DFT results

Formula  Symmetry  Case  Theory  Result  expt.
CuIn4  I4/mmm  -  DFT (PBE)  elastic constant C33 46.41 GPa; elastic constant C44 0.43 GPa  -
ZrSSe  No. 156  -  PBE+D3(BJ)  elastic constant C33 49.26 GPa; elastic constant C44 14.00 GPa  -
wurtzite Si0.5Ge0.5  -  -  r2SCAN meta-GGA  elastic constant C33 209.2 GPa; elastic constant C44 50.85 GPa; Poisson's ratio (Hill average) 0.203; Vickers hardness (empirical estimate) 9.516 GPa; longitudinal speed of sound in a polycrystal 6.559 km/s; transverse speed of sound in a polycrystal 4.006 km/s  -
Ga2AlAs3  No. 119  -  WC  elastic constant C33 108.4 GPa; elastic constant C44 52.51 GPa  -
WNbTe4  No. 187  -  rev-vdW-DF2  elastic constant C33 46.63 GPa; elastic constant C44 19.69 GPa; Poisson's ratio (Hill average) 0.226  -
LaSc2S4Br  No. 123  -  DFT (PBEsol)  elastic constant C33 74.99 GPa; elastic constant C44 6.70 GPa; Poisson's ratio (Hill average) 0.377; longitudinal speed of sound in a polycrystal 4.946 km/s; transverse speed of sound in a polycrystal 2.199 km/s; elastic Debye temperature 241.6 K  -
K2Na2OI2  I4/mmm  -  DFT (PBEsol)  elastic constant C33 43.80 GPa; elastic constant C44 3.67 GPa  -
8H-SiC  P63mc  started as P63mc  r2SCAN meta-GGA  elastic constant C33 578.7 GPa; elastic constant C44 176.9 GPa; Poisson's ratio (Hill average) 0.154; Vickers hardness (empirical estimate) 30.86 GPa; longitudinal speed of sound in a polycrystal 12.45 km/s; transverse speed of sound in a polycrystal 7.961 km/s  SiC (phase not stated): Poisson's ratio = 0.14 (ceramic), Vickers hardness = 2400 kgf/mm² (ceramic, 97% dense), longitudinal speed of sound = 11.73 km/s (ultrasonic), transverse speed of sound = 7.3 km/s
Sr2ScNbO6  P4/mmm  -  DFT (PBE)  elastic constant C33 273.8 GPa; elastic constant C44 64.30 GPa; Poisson's ratio (Hill average) 0.260; longitudinal speed of sound in a polycrystal 7.237 km/s; transverse speed of sound in a polycrystal 4.122 km/s; elastic Debye temperature 571.1 K  -
Bi2Te3-type In2Te3  -  -  PBE+D3(BJ)  elastic constant C33 55.80 GPa; elastic constant C44 13.48 GPa; Poisson's ratio (Hill average) 0.325  -
CsKMgSe2  P-4m2  -  r2SCAN meta-GGA  elastic constant C33 47.81 GPa; elastic constant C44 6.38 GPa; Poisson's ratio (Hill average) 0.350; longitudinal speed of sound in a polycrystal 3.304 km/s; transverse speed of sound in a polycrystal 1.587 km/s; elastic Debye temperature 163.5 K  -
AlN  No. 187  -  DFT-LDA  elastic constant C33 46.37 GPa; elastic constant C44 41.65 GPa; Poisson's ratio (Hill average) 0.302  AlN (P63mc): Poisson's ratio = 0.24 (ceramic, substrate material)